manganese mononitride in I4/m, (101) surface, 8.3 Å thick; DFT (PBEsol); work function 4.40 eV
ZnNi2Co in R-3m, (11-20) surface, 7.5 Å thick; DFT (PBEsol); work function 4.51 eV
ScSbTe in I4/mmm, (100) surface, 8.3 Å film; r2SCAN meta-GGA; work function 4.27 eV
MnSbTe, 2D slab; r2SCAN meta-GGA (remark: doubtful); work function 4.93 eV
LaVOSe2 in C2/m, (010) surface, 3.9 Å film; DFT (PBEsol); work function 4.53 eV
Zn2AgMg in I-4m2, (100) surface, 4.1 Å thick; DFT-LDA; work function 3.99 eV
PtNi3Cu2Al4 in P3m1, (11-20) surface, 8.0 Å film; HSE06 hybrid DFT; work function 4.59 eV
PdCo4Hf5 in P4/mmm, (101) surface, 9.2 Å thick; DFT (PBEsol); work function 4.13 eV
Mo4TaSe10 in P1, 2D slab, 1-layer slab; HSE06+D3(BJ); work function 5.74 eV
Zn2LaBaSi2 in P-3m1, (11-20) surface, 4.2 Å thick; HSE06 hybrid DFT; work function 2.50 eV
Al8Co2Fe in Immm, (001) surface, 15.9 Å thick; DFT-LDA (remark: not the ground state; doubtful); work function 4.44 eV
LaZn2As2, (10-11) film, about 10 Å thick (on the ordered crystal's own axes), with Li for the outermost Zn; HSEsol+SOC; work function 2.70 eV
Pd2AsTe, (11-20) film, about 8 Å thick; TM; work function 4.80 eV
Ni2PtRu in I-4m2, (100) surface, 3.6 Å thick; HISS; work function 4.79 eV
HgSnS2 in P-1, (110) surface, 9.2 Å thick; HSE06 hybrid DFT (remark: doubtful); work function 4.81 eV
Ag3SeF2 in Immm, (010) surface, 7.7 Å thick; HSE03+SOC (remark: doubtful); work function 5.30 eV
Au3SbBi2 in Cmcm, (100) surface, 6.8 Å film; r2SCAN meta-GGA; work function 4.22 eV
AlAu2, film, in (110) orientation,, thickness ≈ 8 Å, In substituted for the outermost Al; DFT-LDA; work function 4.46 eV
ZnPtSr2 in P2_1/m, (100) surface, 5.8 Å thick; DFT (PBEsol); work function 3.01 eV
ZnNiCoTi in F-43m, (110) surface, 8.1 Å thick; DFT-LDA; work function 4.66 eV
LaCu2Zn4 in I4/mmm, (101) surface, 12.1 Å film; r2SCAN meta-GGA; work function 4.51 eV
La3Sb2S in P-3m1, (10-10) surface, 7.7 Å thick; DFT (PBEsol); work function 3.00 eV
In4Eu in C2/m, (100) surface, 11.1 Å thick; HSE06 hybrid DFT; work function 3.98 eV
Ga3Co6Fe in P2_1/m, (010) surface, 4.0 Å thick; DFT (PBEsol); work function 4.77 eV